With PBE, we obtain for Pd₂Au₃CuSbSi₃ in Pm, monoclinic (remark: doubtful: it includes the strain energy of another functional's geometry) an alloy formation enthalpy from the P2/m parent compounds Pd₂Au₃Cu₂Si₃ and Pd₂Au₃Sb₂Si₃ of 19.80 meV/atom.